Simulation summary

rev-vdW-DF2 gives CH2CHCHC* on Ir(211) a shortest bond from adsorbate C to surface Ir of 2.00 Å, a longest C-C bond length within the adsorbate of 1.46 Å and a longest C-H bond length within the adsorbate of 1.10 Å.